First-principles data

Compound  Space group  Functional  Result
Ca3Cu2Sb3  Cmcm  r²SCAN  interband imaginary permittivity ε″ at 0.5 eV 11; interband imaginary permittivity ε″ at 0.75 eV 7.6; interband imaginary permittivity ε″ at 1 eV 9.5; interband imaginary permittivity ε″ at 1.25 eV 9.2; interband imaginary permittivity ε″ at 1.5 eV 11; interband imaginary permittivity ε″ at 2 eV 10
VZnAl$_2$  I-4m2, no. 119  r²SCAN  interband imaginary permittivity ε″ at 0.5 eV 26; interband imaginary permittivity ε″ at 0.75 eV 22; interband imaginary permittivity ε″ at 1 eV 19; interband imaginary permittivity ε″ at 1.25 eV 15; interband imaginary permittivity ε″ at 1.5 eV 13; interband imaginary permittivity ε″ at 2 eV 17
Sc$_2$HfNiIr$_2$Al$_3$  Amm2, no. 38  r²SCAN  interband imaginary permittivity ε″ at 0.5 eV 60; interband imaginary permittivity ε″ at 0.75 eV 44; interband imaginary permittivity ε″ at 1 eV 32; interband imaginary permittivity ε″ at 1.25 eV 28; interband imaginary permittivity ε″ at 1.5 eV 22; interband imaginary permittivity ε″ at 2 eV 18
CaNiGa3  I4mm  r²SCAN  interband imaginary permittivity ε″ at 3 eV 15; interband imaginary permittivity ε″ at 5 eV 7.1
Sc$_2$HfRu$_2$  Cmmm, no. 65  r²SCAN  interband imaginary permittivity ε″ at 0.5 eV 21; interband imaginary permittivity ε″ at 0.75 eV 14; interband imaginary permittivity ε″ at 1 eV 16; interband imaginary permittivity ε″ at 1.25 eV 20; interband imaginary permittivity ε″ at 1.5 eV 22; interband imaginary permittivity ε″ at 2 eV 22
Ca2Au2Sb  Immm  r2SCAN+rVV10  interband imaginary permittivity ε″ at 3 eV 8.8; interband imaginary permittivity ε″ at 5 eV 6.3
Mg$_5$Rh$_4$Bi  P4/mmm, no. 123  r²SCAN  interband imaginary permittivity ε″ at 0.5 eV 83; interband imaginary permittivity ε″ at 0.75 eV 37; interband imaginary permittivity ε″ at 1 eV 24; interband imaginary permittivity ε″ at 1.25 eV 18; interband imaginary permittivity ε″ at 1.5 eV 18; interband imaginary permittivity ε″ at 2 eV 13
Ni2As  P4/nmm  r²SCAN  interband imaginary permittivity ε″ at 0.5 eV 43; interband imaginary permittivity ε″ at 0.75 eV 35; interband imaginary permittivity ε″ at 1 eV 23; interband imaginary permittivity ε″ at 1.25 eV 23; interband imaginary permittivity ε″ at 1.5 eV 21; interband imaginary permittivity ε″ at 2 eV 15
ScIn$_2$  Cmmm, no. 65  r²SCAN  interband imaginary permittivity ε″ at 0.5 eV 62; interband imaginary permittivity ε″ at 0.75 eV 49; interband imaginary permittivity ε″ at 1 eV 40; interband imaginary permittivity ε″ at 1.25 eV 29; interband imaginary permittivity ε″ at 1.5 eV 32; interband imaginary permittivity ε″ at 2 eV 25
TiV$_4$Mo$_5$  P4/mmm, no. 123  r²SCAN  interband imaginary permittivity ε″ at 3 eV 23; interband imaginary permittivity ε″ at 5 eV 15
Y5Ga2Si2  Cmce  r²SCAN  interband imaginary permittivity ε″ at 0.5 eV 45; interband imaginary permittivity ε″ at 0.75 eV 36; interband imaginary permittivity ε″ at 1 eV 24; interband imaginary permittivity ε″ at 1.25 eV 20; interband imaginary permittivity ε″ at 1.5 eV 17; interband imaginary permittivity ε″ at 2 eV 16
SrTaTeO6  P-31c  r²SCAN  interband imaginary permittivity ε″ at 0.5 eV 0.00; interband imaginary permittivity ε″ at 0.75 eV 0.00; interband imaginary permittivity ε″ at 1 eV 0.00; interband imaginary permittivity ε″ at 1.25 eV 0.00; interband imaginary permittivity ε″ at 1.5 eV 0.00; interband imaginary permittivity ε″ at 2 eV 0.00
ScNb$_5$  Cmmm, no. 65  r²SCAN  interband imaginary permittivity ε″ at 3 eV 16; interband imaginary permittivity ε″ at 5 eV 15
CaLaAgGa  F-43m, no. 216  r²SCAN  interband imaginary permittivity ε″ at 0.5 eV 27; interband imaginary permittivity ε″ at 0.75 eV 27; interband imaginary permittivity ε″ at 1 eV 25; interband imaginary permittivity ε″ at 1.25 eV 19; interband imaginary permittivity ε″ at 1.5 eV 15; interband imaginary permittivity ε″ at 2 eV 22
LaRh$_2$Si$_2$  I4/mmm, no. 139  r²SCAN  interband imaginary permittivity ε″ at 0.5 eV 37; interband imaginary permittivity ε″ at 0.75 eV 35; interband imaginary permittivity ε″ at 1 eV 27; interband imaginary permittivity ε″ at 1.25 eV 21; interband imaginary permittivity ε″ at 1.5 eV 18; interband imaginary permittivity ε″ at 2 eV 15
Sr$_2$Rh$_3$AgSn$_4$  P-4m2, no. 115  r²SCAN  interband imaginary permittivity ε″ at 3 eV 6.3; interband imaginary permittivity ε″ at 5 eV 6.0